Simulation summary

## monoclinic HgZn5S4Se2 (space group Cm, No. 8)
DFT-r2SCAN results
mean separation ⟨d⟩ between zinc and its 4 closest neighbors: 2.383 Å

## HgMgZn4S4Se2 (space group Cm)
DFT-r2SCAN results
mean separation ⟨d⟩ between zinc and its 4 closest neighbors: 2.393 Å
mean separation ⟨d⟩ between magnesium and its 4 closest neighbors: 2.460 Å

## triclinic Rb2H4ZnCdO2I6 (space group P1, No. 1)
DFT-PBEsol results
mean separation ⟨d⟩ between zinc and its 4 closest neighbors: 2.610 Å

## monoclinic ZnCdP2O7 (space group C2, No. 5)
DFT-PBE results
mean separation ⟨d⟩ between zinc and its 4 closest neighbors: 2.134 Å
mean separation ⟨d⟩ between cadmium and its 4 closest neighbors: 2.248 Å

## orthorhombic ZnCdSSe (space group I2_12_12_1, No. 24)
DFT-PBE results
mean separation ⟨d⟩ between zinc and its 4 closest neighbors: 2.427 Å

## monoclinic Mg3Zn4CdS8 (space group Pm, No. 6)
DFT (LDA) results
mean separation ⟨d⟩ between zinc and its 4 closest neighbors: 2.325 Å
mean separation ⟨d⟩ between cadmium and its 4 closest neighbors: 2.472 Å

## triclinic Zn3Hg3S4Se2 (space group P1, No. 1)
DFT-PBEsol results
mean separation ⟨d⟩ between zinc and its 4 closest neighbors: 2.378 Å

## Zn2SnGeN4 (space group Pc)
DFT-PBE results
mean separation ⟨d⟩ between zinc and its 4 closest neighbors: 2.074 Å

## orthorhombic ZnCd3As8 (space group C222, No. 21)
DFT-PBEsol results
mean separation ⟨d⟩ between zinc and its 4 closest neighbors: 2.528 Å

## orthorhombic ZnCd3SSeTe2 (space group Pmm2, No. 25)
DFT-PBE results
mean separation ⟨d⟩ between zinc and its 4 closest neighbors: 2.606 Å

## Mg3ZnCd4S8 (space group Pm)
DFT (LDA) results
mean separation ⟨d⟩ between zinc and its 4 closest neighbors: 2.344 Å
mean separation ⟨d⟩ between cadmium and its 4 closest neighbors: 2.486 Å

## monoclinic Zn2InAl3O8 (space group Cm, No. 8)
DFT-PBE results
mean separation ⟨d⟩ between zinc and its 4 closest neighbors: 1.982 Å

## monoclinic Cd2Mg5Zn3Te10 (space group Pm, No. 6)
DFT-PBEsol results
mean separation ⟨d⟩ between zinc and its 4 closest neighbors: 2.662 Å
mean separation ⟨d⟩ between magnesium and its 4 closest neighbors: 2.782 Å

## monoclinic MgZn5O6 (space group Cm, No. 8)
DFT-PBE results
mean separation ⟨d⟩ between zinc and its 4 closest neighbors: 2.003 Å

## Zn3CdSe2STe (space group Pmm2)
DFT-r2SCAN results
mean separation ⟨d⟩ between zinc and its 4 closest neighbors: 2.499 Å

## BeZnCdTe3 (space group Cc)
DFT-PBEsol results
mean separation ⟨d⟩ between zinc and its 4 closest neighbors: 2.627 Å
mean separation ⟨d⟩ between cadmium and its 4 closest neighbors: 2.786 Å